[DD-PBE0 on HSE06 geometries] low quartz (silica), N–H defect pair (N_O–H_i), charge +1, spin 1/2, about C1 symmetry, nucleus: Si with 3 O at 1.58 to 1.59 Å and 1 N at 1.80 Å, 1.8 Å from the atom with the most spin, mean of 2 alike (remark: the isotropic part lacks core polarization): ²⁹Si isotropic hyperfine coupling constant = 32.6 MHz, ²⁹Si anisotropic HFCC A_aniso (A∥ = A_iso + 2A_aniso) = 0.46 MHz
[DD-PBE0 on HSE06 geometries] diamond cubic Si in Fd-3m, In on Si's site next to a vacancy of Si, charge -2, spin 1/2, about C2h symmetry, nucleus: Si with 3 Si at 2.34 to 2.39 Å and 1 In at 2.83 Å, with the most spin, mean of 4 alike (remark: the isotropic part lacks core polarization): ²⁹Si isotropic hyperfine coupling constant = -149 MHz, ²⁹Si anisotropic HFCC A_aniso (A∥ = A_iso + 2A_aniso) = -15.6 MHz
[DD-PBE0 on HSE06 geometries] β-silicon nitride, B–C defect pair (B_Si–C_Si), charge +1, spin 1, about Cs symmetry, nucleus: Si with 4 N at 1.70 to 1.81 Å, 1.81 Å from the atom with the most spin (remark: the isotropic part lacks core polarization): ²⁹Si isotropic hyperfine coupling constant = 21.3 MHz, ²⁹Si anisotropic HFCC A_aniso (A∥ = A_iso + 2A_aniso) = 0.63 MHz
[HSE] 4H-SiC in P63mc, P on Si's site next to a vacancy of Si, 4H polytype, charge 0, spin 3/2, on the hexagonal site of Si and the quasi-cubic site of Si, about Cs symmetry, nucleus: Si with 4 C at 1.84 to 1.90 Å, 3.71 Å from the atom with the most spin, mean of 2 alike (remark: the isotropic part lacks core polarization): ²⁹Si isotropic hyperfine coupling constant = 9.79 MHz, ²⁹Si anisotropic HFCC A_aniso (A∥ = A_iso + 2A_aniso) = -0.23 MHz
[DD-PBE0 on HSE06 geometries] zinc-blende SiGe, Fe at an interstitial site, an ordered alloy, charge +1, spin 3/2, about C3v symmetry, nucleus: Si with 4 Ge at 2.38 to 2.44 Å and 1 Fe at 2.50 Å, 2.5 Å from the atom with the most spin (remark: the isotropic part lacks core polarization): ²⁹Si isotropic hyperfine coupling constant = 4.27 MHz, ²⁹Si anisotropic HFCC A_aniso (A∥ = A_iso + 2A_aniso) = 1.03 MHz